We ran PBEsol on HSE06 geometries on the F_O–Y_Zr center in ordered Hf0.5Zr0.5O2 (#7) (polar orthorhombic phase, Hf and Zr in alternate (001) planes, charge +1, spin 1/2, on the O site with 1 Hf and 2 Zr at a mean 2.11 Å, about C1 symmetry, nucleus: Y with 1 F at 2.20 Å and 6 O at 2.20 to 2.37 Å, part of the defect, 2.37 Å from the atom with the most spin) (remark: a lower, rearranged state exists) and found that its net spin on the atom (in its Voronoi cell) is -0.002 electrons.
When an N dangling bond (backed by two Si) with added H (charge +1; spin moment 1 μB; 6.4 Å into the amorphous Si3N4 from the interface; nearest its centre are H at 0.5 Å, N at 0.5 Å and Si at 2.0 Å) in a stack of SiO2-on-Si3N4 structure is calculated with PBEsol on HSE06 geometries (remark: atoms' shifts narrowly missed their lab check; one small model of the interface), the initial-state N 1s binding-energy shift caused by the defect (one atom 3.5 Å from the defect's centre) is 0.59 eV, the initial-state Si 2p binding-energy shift caused by the defect (one atom 3.6 Å from the defect's centre) is 0.32 eV, the initial-state Si 2p binding-energy shift caused by the defect (one atom 3.7 Å from the defect's centre) is 0.36 eV and the initial-state N 1s binding-energy shift caused by the defect (one atom 3.8 Å from the defect's centre) is 0.35 eV.
When interstitial O near the interface of amorphous HfO2 on amorphous InGaZn4O7 (1.6 Å into the amorphous HfO2 from interface 2, bonded to 1 O at charge +2, bonded to 1 Hf + 1 In + 2 Zn at charge -2) is calculated with TASK (remark: one site in one model; a metastable level in HSE06; the defect moves or rebonds away from this site; its depth differs with its charge; the same calculation in HSE06 missed its lab check), the transition level above valence band of amorphous InGaZn4O7 (+1/-2) is 1.07 eV.
When the Ca_Ga–Li_i center in α-gallium(III) nitride (charge 0, atom: Ca with 4 N at 2.22 to 2.24 Å, part of the defect) is calculated with r2SCAN ΔSCF (remark: such values missed their lab check, which had only other elements), the core-level Ca 2p binding-energy shift (relative to Ca on Ga's site at charge -1) is 0.42 eV, the initial-state part of the Ca 2p shift (relative to Ca on Ga's site at charge -1) is 0.39 eV and the final-state (screening) part of the Ca 2p shift (relative to Ca on Ga's site at charge -1) is 0.03 eV.
We ran r2SCAN+rVV10 on the reaction Al(acnac)2* + F* → Al vacancy + AlF(acnac)2(g) (acnac = 4-iminopent-2-en-2-olate) at a top Al atom (originally bonded to 5 F) on α-AlF3(01-12) (CN = 5 site) (lateral cell area of 1.92 nm²) (remark: not checked against measurements; a state may be metastable) and found that its desorption energy of the etch product is 5.42 eV.
We ran r2SCAN with semicore states on an O atom (bonded to 3 In and 1 Ga at 1.98 to 2.32 Å) in amorphous In-Ga-Zn oxide (In:Ga:Zn = 2:1:1) (defect-free, quenched sample 8) (remark: such values missed their lab check; a learned potential made the glass) and found that its quadrupole coupling C_Q of ¹⁷O is 2.00 MHz.
We ran r2SCAN on r2SCAN+rVV10 geometries on an F atom (bonded to C; F-C 1.30 Å; one of 2 alike) of intact adsorbed hexafluorobutadiene on clean monoclinic HfO2(001) surface (surface coverage 0.95 nm⁻²) (remark: the surface is metastable, as it has a lower form; at best metastable, as a reacted form is lower; a bond of the surface opens) and found that its Bader charge of F (ground state) is -0.64 e, its Bader charge of F (with the core hole, counting its charge) is 0.08 e and its adsorbate's gain of Bader electrons with the core hole (which overstates the charge transfer) is 0.17.
When randomly placed Co atoms on Ni sites in NiSi (Pnma) (12.0 per 100 lattice sites, or 24% of the Ni sites) is calculated with PBEsol, the density of states at the Fermi level is 0.28 states/(eV atom).
When B on Si's site next to B on Si's site in HfSiO4 (I41/amd) (charge -1, spin 1/2, about C1 symmetry) is calculated with HSE06 (remark: this charge is never the stable one), the net spin on all the B atoms is -0.01 electrons, the net spin on all the Hf atoms is -0.02 electrons, the net spin on all the O atoms is 1.03 electrons and the net spin on all the Si atoms is 0.00 electrons.
When the Li_Ga–Zn_Ga center in β-gallium(III) oxide (ground-state configuration in each charge state) is calculated with DD-r2SCAN (remark: not checked against measurements), the relaxation volume (charge 0) is 7.9 Å³.
We ran r2SCAN-D4//ωB97X-D3(BJ) on the gas-phase ligand exchange Sn(N(CH3)2)4 + SiH2Cl2 → Sn(N(CH3)2)3Cl + SiH2ClN(CH3)2 (remark: not checked against measurements) and found that its reaction enthalpy at 298 K is -80.5 kJ/mol.
We ran PBEsol on the band of the wag of H bonded to Ru and Si (mixed with the symmetric Ru-Si stretch of SiH bonded to three Ru; the lower in wavenumber of 2 such; one mode per cell) at the reacting site before the step Cl* + SiH3* → SiH3Cl (earlier: SiH3Cl dissociates at its bond to Cl) on Ru(0001) (clean) (lateral cell size 1.0 nm²) (remark: not checked against measurements) and found that its infrared intensity (per cell, field normal to the surface) is 0.1 km/mol.
We ran PBEsol at r2SCAN's lattice on the C_P–O_P center in zinc-blende indium(III) phosphide (charge state 0, Cs symmetry) (remark: the structure may be metastable in r2SCAN) and found that its mean distance from C to 3 In neighbours (for the defect's C, 64-site cell, one k-point) is 2.212 Å and its mean distance from O to 3 In neighbours (for the defect's O, 64-site cell, one k-point) is 2.212 Å.
When I_i migration in cubic nickel (#225) (ferromagnetic, at rest I takes a site of Ni and pushes that atom out, at the highest saddle for diffusion in three dimensions, I next to 8 Ni, host Ni displaced off the lattice sites) is calculated with RPBE, the vibrational energy ħω of I in the fixed host (lower of two modes across the path) is 23 meV and the vibrational energy ħω of I in the fixed host (higher of two modes across the path) is 24 meV.
When the recoil ejection of O from the surface of rearranged form of amorphous Al2O3 with F (kick along the outward normal to the O atom, which has 3 O-Al bonds to the surface and lies 1.41 Å below the highest atom, 1.11 nm² cell at 0 K, one trajectory after a recoil of 12.66 eV) is calculated with r2SCAN molecular dynamics (remark: a learned potential made the glass), the kinetic energy of the O along the normal (at 4.42 fs) is 11.53 eV, the kinetic energy of the O along the normal (at 9.28 fs) is 8.29 eV, the kinetic energy of the O along the normal (at 14.21 fs) is 5.04 eV, the kinetic energy of the O along the normal (at 22.33 fs) is 2.52 eV, the kinetic energy of the O along the normal (at 32.73 fs) is 1.74 eV and the kinetic energy of the O along the normal (at 44.97 fs) is 1.25 eV.
We ran r2SCAN molecular dynamics on the recoil ejection of Cu from the surface of initially clean Cu(111) surface with H at a coverage of 1.5 × 10¹⁴ cm⁻² (kick along the outward normal to the Cu atom, which has 9 Cu-Cu and 1 Cu-H bonds to the surface and lies 0.96 Å below the highest atom, 0.66 nm² cell at 0 K, one trajectory after a recoil of 4.851 eV, the departing fragment being the kicked atoms with any ligands that hung on them, less any that have broken away) and found that its rise of the departing fragment (at 145.99 fs) is 3.51 Å and its rise of the departing fragment (at 192.19 fs) is 4.00 Å.